| Formula | Symmetry | Functional | Remark | Energy of formation [eV/atom] |
|---|---|---|---|---|
| ordered Sn<sub>0.2</sub>Si<sub>0.3</sub>Ge<sub>0.5</sub> | I-4m2, tetragonal | DFT (PBEsol) | - | 0.06 |
| ScInO<sub>3</sub> | R32, rhombohedral | DFT (LDA) | doubtful: it includes the strain energy of another functional's geometry | -2.86 |
| Ni6BSn2 | P-62m | DFT (PBE) | - | -0.16 |
| LiBiPb<sub>2</sub>O<sub>6</sub> | R3, rhombohedral | DFT (PBEsol) | - | -1.17 |